{"compound": "Ta2NbW3", "space_group": "Cmmm", "system": "neutral W-on-Ta antisite (site 2 of 3), 36-atom cell", "method": "DFT-LDA", "density of states within about 0.4 eV of the Fermi level [states/eV per atom]": 0.662}
{"compound": "Pd3Sb2", "space_group": "Ibam", "system": "neutral Sb vacancy, 30-atom cell", "method": "r²SCAN", "density of states within about 0.4 eV of the Fermi level [states/eV per atom]": 0.408}
{"compound": "MgHfPtPd", "space_group": "F-43m", "system": "neutral Pt on the Hf site, 32 atoms/cell", "method": "mBEEF", "density of states within about 0.4 eV of the Fermi level [states/eV per atom]": 0.493}
{"compound": "Sc6Zn2Cd3Si", "space_group": "Amm2", "method": "GGA-PBEsol", "density of states within about 0.4 eV of the Fermi level [states/eV per atom]": 0.786, "energy of mixing from Sc6Zn5Si and Sc6Cd5Si in the Cmmm structure [meV/atom]": 18.70}
{"compound": "Ta2W3Mo2", "space_group": "C2/m", "system": "neutral Ta vacancy, 28 atoms/cell", "method": "r2SCAN+D3(BJ)-ATM+SOC", "density of states within about 0.4 eV of the Fermi level [states/eV per atom]": 0.555}
{"compound": "Pt5Cu4", "space_group": "P1", "system": "neutral Pt vacancy (site 2 of 5), 36 atoms/cell", "method": "GGA-PBEsol", "density of states within about 0.4 eV of the Fermi level [states/eV per atom]": 0.815}
{"compound": "HfZrTiTe6", "space_group": "P3m1", "system": "neutral Zr interstitial, 36-atom cell", "method": "SOGGA11", "density of states within about 0.4 eV of the Fermi level [states/eV per atom]": 0.472}
{"compound": "Mg2Au9Zn", "space_group": "P4/mmm", "system": "neutral Mg vacancy, 24 atoms/cell", "method": "HSEsol", "density of states within about 0.4 eV of the Fermi level [states/eV per atom]": 0.250}
{"compound": "Cu3AsSe4", "space_group": "I-42m", "system": "substitutional P impurity at the Cu site (site 2 of 2), 1 out of 12", "method": "GGA-PBEsol", "density of states within about 0.4 eV of the Fermi level [states/eV per atom]": 0.403}
{"compound": "Pt2AgGa", "space_group": "P4/mmm", "system": "neutral Ag-on-Ga antisite, 32-atom cell", "method": "HSE", "density of states within about 0.4 eV of the Fermi level [states/eV per atom]": 0.208}
{"compound": "La8SiGe5", "space_group": "I-4", "system": "substitutional Ga impurity at the Ge site (site 2 of 2), 1 out of 10", "method": "r²SCAN", "density of states within about 0.4 eV of the Fermi level [states/eV per atom]": 0.495}
{"compound": "Ti2PtCuAl2", "space_group": "P-6m2", "method": "HSE", "density of states within about 0.4 eV of the Fermi level [states/eV per atom]": 0.562}
{"compound": "Sc2RuAl3", "space_group": "P63/mmc", "system": "substitutional Cd impurity at the Al site, Cd doping level: 5.56%", "method": "SG4", "remark": "doubtful: the average over energy may be far from the value at the Fermi level itself, and can even change the other way", "density of states within about 0.4 eV of the Fermi level [states/eV per atom]": 0.644}
{"compound": "TaW2SnS8", "space_group": "P3m1", "system": "neutral W vacancy (site 1 of 2), 36 atoms/cell", "method": "HSE", "density of states within about 0.4 eV of the Fermi level [states/eV per atom]": 0.179}
{"compound": "Ta3Nb4CN6", "space_group": "I4mm", "system": "substitutional O impurity at the N site (site 3 of 6), O doping level: 3.33%", "method": "GGA-PBEsol", "density of states within about 0.4 eV of the Fermi level [states/eV per atom]": 0.386}
{"compound": "La3Y2ScTe6", "space_group": "C2/m", "system": "neutral Te vacancy (next to 3 La, 2 Sc and 1 Y), 36-atom cell", "method": "r²SCAN", "density of states within about 0.4 eV of the Fermi level [states/eV per atom]": 0.688}